According to DFT-PBEsol, Al₄Co₂NiRh(101̄0) surface [R3̄m, #166] (4.7 Å slab) (remark: doubtful) has a vacuum work function of 4.63 eV.
According to hybrid DFT (HSE06), the (10-10) surface of AuBi2Sb [R-3m] (5.0 Å film) has a vacuum work function of 3.87 eV.
According to DFT (r2SCAN), Al₃Ge₂Mg₃Zn(101̄0) surface [P6̄2m, #189] (17.5 Å slab) has a vacuum work function of 3.77 eV.
According to DFT-PBEsol, a (100)-oriented film of Mo₂Ta₃W (around 9 Å in thickness, indices relative to the ordered structure's axes, outermost Mo exchanged for Nb) has a vacuum work function of 4.86 eV.
At the DFT-PBEsol level, a (001)-oriented film of Cu₄NiPt₄ (roughly 7 angstroms thick, using the ordered phase's crystallographic axes) shows a vacuum work function of 5.22 eV.
According to TASK, a two-dimensional crystal of technetium trichloride [C2/m, #12] (3 monolayers) has a vacuum work function of 5.48 eV.
According to DFT-PBEsol, Ca₂Pd₆Sn(0001) surface [P3̄m1, #164] (6.0 Å slab) (remark: doubtful) has a vacuum work function of 4.53 eV.
According to DFT (r2SCAN), titanium monosilicide(100) surface [Cmmm, #65] (12.6 Å slab) has a vacuum work function of 3.84 eV.
At the r2SCAN+D3(BJ)-ATM+SOC level, the (100) surface of MgLaPdSi2 [I-4m2] (10.4 Å film) shows a vacuum work function of 3.77 eV.
At the vdW-DF3-opt2 level, AlAu₆Pd₂(100) surface [C2/m, #12] (14.1 Å slab) shows a vacuum work function of 5.30 eV.
According to hybrid DFT (HSE06), a (112̄0)-oriented film of C₂PSnTa₄ (around 8 Å in thickness, indices relative to the ordered structure's axes, outermost Sn exchanged for Ge) has a vacuum work function of 4.21 eV.
According to r2SCAN+D3(BJ)-ATM, the (10-11) surface of CaMg6Zn6 [P6/mmm] (4.2 Å film) has a vacuum work function of 3.67 eV.
At the DFT-PBEsol level, Fe₄RuTi₅(110) surface [P4/mmm, #123] (6.3 Å slab) shows a vacuum work function of 4.62 eV.
According to DFT-PBEsol, Mn₃NaO₆(100) surface [C2/m, #12] (9.4 Å slab) has a vacuum work function of 5.66 eV.
According to hybrid DFT (HSE06), the (10-11) surface of Mo2Al [P-3m1] (4.4 Å film) has a vacuum work function of 3.81 eV.
According to hybrid DFT (HSE06), Al₃RhRu₃Ti(110) surface [P4mm, #99] (8.5 Å slab) has a vacuum work function of 4.66 eV.